Calculated properties

1. the reaction CH3CH2C(O)CHCHCHC* + O* → CH3CH2C(O)CHCCHC* + OH* on Ru(0001): rev-vdW-DF2 C-H bond length in the transition state (breaking bond) 1.47 Å, d_TS(H-O), forming bond 1.24 Å, magnitude of the imaginary frequency at the transition state in the rigid-slab approximation 1467 cm-1, q_ads(TS), net Bader charge -1.76 e, change in forward activation energy on including zero-point energy -0.14 eV